When Y2AlN3 (space group C2/m) is calculated with PBEsol, the ΔE_f is -1.46 eV per atom.

When cadmium-site lead in zinc blende CdSe (1 in 16) is calculated with MACE-MPA-0 (machine-learned potential), the energy of substitution is 0.76 eV.

We ran r2SCAN+rVV10 on an AuCrTe2(11-20) slab (space group R-3m) (3.9 Å film) and found that its workfunction is 5.33 eV.

We ran PBEsol on a sheet of HfTaS2Se2 and found that its workfunction is 5.05 eV.

We ran HSE06 on selenium-site arsenic (next to 2 Cd and 4 Mg) in Mg2Cd4S3Se3 (space group P2/m) (1 in 6) and found that its computed largest eigenvalue gap in the neighborhood of the Fermi level is 0.240 eV and its computed ε(lowest unoccupied) − ε(highest occupied) is 0.000 eV.

When the (010) surface of InGaAl3As5 (space group Cm) (4.1 Å film) is calculated with PBEsol, the VBM depth below vacuum is 5.46 eV.

When a Mn2Fe4Co(11-20) slab (space group R3m) (3.6 Å film) is calculated with r2SCAN, the mean nearest-neighbour (NN) spacing is 2.437 Å, the film thickness measured between the outermost atomic centers is 2.852 Å and the minimum distance between any two atoms is 2.181 Å.

We ran HISS on the (100) surface of YNiGe3 (space group Cmmm) (6.1 Å film) (remark: doubtful: it includes the strain energy of another functional's geometry) and found that its γ_surf is 1.37 J/m2.

When Hf7TiCo4Au4 (space group Cm) is calculated with r2SCAN, the calculated density is 13.87 g cm⁻³, the mean nearest-neighbour (NN) spacing is 2.612 Å, the lattice parameter along the a axis is 11.01 Å, the unit-cell edge length b is 8.308 Å, the c-axis lattice parameter is 6.688 Å and the conventional unit cell angle β is 114.6 °.

When Zn substituting for Si (site 1 of 2) in keatite (SiO2) (space group P43212) (1 in 12) is calculated with DD-PBE0 (remark: doubtful), the computed largest eigenvalue gap in the neighborhood of the Fermi level is 4.659 eV. Experimentally, undoped SiO2 (phase not stated) has a band gap of 9.0 eV (indirect).

When a Zr8Au(100) slab (space group I4/mmm) (14.3 Å film) is calculated with r2SCAN, the γ_surf is 1.81 J/m2.

When niobium-site zirconium (site 2 of 2) in Ta2Nb2TiC5 (space group R3m) (1 in 8) is calculated with r2SCAN, the energy of substitution is -0.61 eV.